First-principles data

Crystal & Symmetry & Functional & Remark & Highest zone-center phonon frequency [cm-1] \\
\hline
B11 AgZr & P4/nmm, #129 & EAM (force field) & doubtful: it relaxed to a cell whose proportions differ from the given one's by over 8%; without LO-TO splitting & 193 \\
MgCd2ZnO4 & R3m & PBEsol & without LO-TO splitting & 599 \\
MgLiC$_{12}$ & P6/mmm, #191 & PET-MAD-S 1.6 (machine-learned potential) & without LO-TO splitting & 1276 \\
In$_{3}$AlAs$_{4}$ & P$\bar{4}$3m, #215 & PBEsol & without LO-TO splitting & 325 \\